Calculated properties

ordered Mg0.75Zn0.25Se0.5Te0.5 in No. 38 was studied in PET-OMAD-S (machine-learned potential), where its lowest optical phonon at the zone centre (negative if imaginary) equals 36.87 cm⁻¹.
Ba2ZnH6 in No. 164 (+1.2% equibiaxial strain in (0001)) was studied in r2SCAN+D4, where its lowest optical phonon at the zone centre (negative if imaginary) equals 98.72 cm⁻¹, its mean electronic relative permittivity equals 5.255, its long-wavelength refractive index (mean over directions) equals 2.292 and its birefringence (extraordinary less ordinary index) equals -0.081.
Within LDA, hexagonal Be3N2 is found to have a lowest optical phonon at the zone centre (negative if imaginary) of 236.5 cm⁻¹, a mean electronic relative permittivity of 4.762, a long-wavelength refractive index (mean over directions) of 2.182 and a birefringence (extraordinary less ordinary index) of 0.210.
Within PET-OMAD-S (machine-learned potential), BaTeSe2 in No. 99 is found to have a lowest optical phonon at the zone centre (negative if imaginary) of 49.22 cm⁻¹.
Within PBEsol, sinoite (Si2N2O) is found to have a lowest optical phonon at the zone centre (negative if imaginary) of 177.9 cm⁻¹, a mean lattice thermal conductivity at 300 K of 76.13 W/(m K) and a mean lattice thermal conductivity at 300 K with a single isotope of each element of 77.27 W/(m K).
W3VSi2C6 in No. 156 (pressure: 5 GPa) was studied in PBEsol, where its lowest optical phonon at the zone centre (negative if imaginary) equals 26.54 cm⁻¹.
Zn2HfO4 in No. 12 was studied in r2SCAN+D3(BJ)-ATM, where its lowest optical phonon at the zone centre (negative if imaginary) equals 87.75 cm⁻¹, its mean electronic relative permittivity equals 3.924 and its long-wavelength refractive index (mean over directions) equals 1.981.
PdAu3N in No. 221 was studied in SevenNet-l3i5 (machine-learned potential), where its lowest optical phonon at the zone centre (negative if imaginary) equals 62.73 cm⁻¹.